{"formula": "gaseous WO(NEtMe)4", "xc": "PBE0-D3(BJ)", "R(W-O), central atom-ligand [Å]": 1.707, "R(W-N), central atom-ligand [Å]": 1.991, "IAO atomic charge at the W center [e]": 1.70, "QTAIM charge on the central W [e]": 2.76}
{"formula": "gaseous WO2Br⁻", "case": "singlet, anion of: bromodioxotungsten", "xc": "ωB97X-D3(BJ)", "r(W-O) (center to ligand) [Å]": 1.724, "r(W-Br) [Å]": 2.479, "bond angle ∠(Br–W–O) [degrees]": 123, "oxygen–tungsten–oxygen angle [degrees]": 113}
{"formula": "second intermediate in the aqueous cleavage of the W-O bond of WO2(OH)-OWO2OH (a cluster model of WO3) by two HF", "case": "3 further explicit waters, etchant at 1 mol/L, its parts already together, a path on which the metal first binds the new group; at this point: with the bond whole and a new group other than water on the metal", "xc": "B3LYP-D4/C-PCM", "W–O distance to the leaving group [Å]": 2.366, "new W–F bond length [Å]": 1.933, "bond angle between the newly attached and departing groups [degrees]": 76}
{"formula": "gaseous WO2Br2⁻", "case": "doublet, anion of: dibromodioxotungsten", "xc": "ωB97X-D3(BJ)", "r(W-O) (center to ligand) [Å]": 1.723, "r(W-Br) (center to ligand) [Å]": 2.506, "bromine–tungsten–bromine angle [degrees]": 92, "bond angle ∠(Br–W–O) [degrees]": 112, "oxygen–tungsten–oxygen angle [degrees]": 114}
{"formula": "transition state of the gas-phase oxygen transfer WOF4 + CO → WF4 + CO2", "case": "on the singlet potential energy surface", "xc": "ωB97X-D3(BJ)", "interatomic distance R(W-O) of the cleaving bond [Å]": 1.82, "MBO of the breaking W–O bond": 1.42, "d(C–O) of the forming bond [Å]": 1.60, "Mayer bond order of the forming C-O bond": 0.51}
{"formula": "third TS of the aqueous WO2(OH)-OWO2OH + H2SO4 reaction (W-O bond-breaking pathway, cluster model of WO3)", "case": "3 further explicit waters, etchant at 1 mol/L, its parts already together, a path on which the metal first binds the new group; at this point: W-O breaks", "xc": "B3LYP-D4/C-PCM", "W–O distance to the leaving group [Å]": 3.196, "magnitude of the imaginary frequency ν‡ [cm^-1]": 61}
{"formula": "gaseous W(O)HCl3", "xc": "PBE0-D3(BJ)", "R(W-O), central atom-ligand [Å]": 1.667, "R(W-H), central atom-ligand [Å]": 1.689, "minimum W-Cl distance from the central atom to a ligand [Å]": 2.264, "longest center-to-ligand W-Cl distance [Å]": 2.279, "IAO atomic charge at the W center [e]": 1.45, "QTAIM charge on the central W [e]": 2.52}
{"formula": "gaseous WOF4(SMe2)", "xc": "PBE0-D3(BJ)", "R(W-O), central atom-ligand [Å]": 1.675, "minimum W-F distance from the central atom to a ligand [Å]": 1.850, "longest center-to-ligand W-F distance [Å]": 1.864, "R(W-S), central atom-ligand [Å]": 2.841, "IAO atomic charge at the W center [e]": 2.21, "QTAIM charge on the central W [e]": 3.26}
{"formula": "transition state for WF6 + HOSiH2OSiH2OH → W(OSiH2OSiH2OH)F5 + HF in the gas phase", "case": "singlet path; path: proton relay through the neighboring OH; second reactant: a molecular model of a pair of neighbouring silanols; surface modeled: silica", "xc": "ωB97X-D3(BJ)", "d(W–O) of the forming bond [Å]": 2.02, "Mayer bond order of the forming W-O bond": 0.71, "d(H–F) of the forming bond [Å]": 1.42, "Mayer bond order of the forming H-F bond": 0.20, "d(H–O) of the forming bond [Å]": 1.06, "Mayer bond order of the forming H-O bond": 0.73}
{"formula": "the gas-phase protolysis WCl6 + CH3CH(CH3)OH → W(CH3CH(CH3)O)Cl5 + HCl", "xc": "ωB97X-D3(BJ)", "r(W–O) for the bond formed in the first product [Å]": 1.79, "Mayer bond order of the first product's new tungsten–oxygen bond": 1.36, "q_W (Hirshfeld, product 1) [e]": 0.62, "interatomic distance R(H-Cl) of the newly created bond in the second product [Å]": 1.28, "Mayer's bond order for the new hydrogen-chlorine bond in the second-listed product": 0.99}
{"formula": "gaseous WOCl4(PMe3)⁻", "case": "doublet, anion of: tetrachlorooxo(trimethylphosphine)tungsten", "xc": "ωB97X-D3(BJ)", "r(W-O) [Å]": 1.692, "length of the shortest bond between central W and ligand Cl [Å]": 2.361, "longest W(center)–Cl(ligand) distance [Å]": 2.526, "r(W-P) [Å]": 2.508, "smallest Cl–W–Cl valence angle [degrees]": 85, "maximum Cl–W–Cl valence angle [degrees]": 171}
{"formula": "gaseous WOCl4(NH2Me)", "xc": "PBE0-D3(BJ)", "R(W-O), central atom-ligand [Å]": 1.673, "minimum W-Cl distance from the central atom to a ligand [Å]": 2.298, "longest center-to-ligand W-Cl distance [Å]": 2.309, "R(W-N), central atom-ligand [Å]": 2.428, "IAO atomic charge at the W center [e]": 1.54, "QTAIM charge on the central W [e]": 2.73}
{"formula": "gas-phase reaction WF6 + HOSiH2OSiH2OH → W(OSiH2OSiH2OH)F5 + HF", "case": "second reactant: a molecular model of a pair of neighbouring silanols; surface modeled: silica", "xc": "ωB97X-D3(BJ)", "r(W–O) for the bond formed in the first product [Å]": 1.82, "Mayer bond order of the first product's new tungsten–oxygen bond": 1.29, "q_W (Hirshfeld, product 1) [e]": 0.97, "interatomic distance R(H-F) of the newly created bond in the second product [Å]": 0.93, "Mayer's bond order for the new hydrogen-fluorine bond in the second-listed product": 0.97}
{"formula": "gaseous WOCl4⁻", "case": "doublet, anion of: tetrachlorooxotungsten", "xc": "ωB97X-D3(BJ)", "r(W-O) [Å]": 1.672, "r(W-Cl) (center to ligand) [Å]": 2.355, "smallest Cl–W–Cl valence angle [degrees]": 86, "maximum Cl–W–Cl valence angle [degrees]": 149, "bond angle ∠(Cl–W–O) [degrees]": 106}